Simulation summary

Formula & Case & Theory & Remark & Shift in bulk-based ionization potential from the bare-slab value (averaged over both surfaces) [eV] \\
\hline
a free-standing (111) film of 5 cation layers cut from polar orthorhombic (Pca21) HfO2 & polar axis c, with 2 H2O taken up on each face and 1 × (H⁺ taken off on the positive face and H⁺ added on the negative face) per 45 Å² cell & one-shot HSE06 on r²SCAN+rVV10 orbitals and geometries & not checked against measurements; sensitive to the arrangement of H & -1.06 \\
polar o-phase (Pca21) ZrO$_2$ (111) film with 5 layers of metal ions and vacuum on both sides & c-axis polarization, 4 H$_2$O added to each side of the slab, in-plane cell area 46 Å² & one-shot HSE06 on r²SCAN+rVV10 orbitals and geometries & not checked against measurements; some molecules are loosely bound and turn easily; sensitive to the arrangement of H & -0.72 \\
a free-standing (001) film of 6 cation layers cut from tetragonal (P42/nmc) Hf0.5Zr0.5O2 & indexed on a 3.6 × 3.6 × 5.2 Å cell, Hf and Zr in alternate planes, with 2 × (O replaced by NH) on each face per 26 Å² cell & one-shot HSE06 on r²SCAN+rVV10 orbitals and geometries & not checked against measurements; it may have no barrier to the lower form; sensitive to the arrangement of H; only metastable & -1.82 \\